GGA-PBEsol predicts that CsNaY2Se4 (No. 187) has an ε(0) of 14.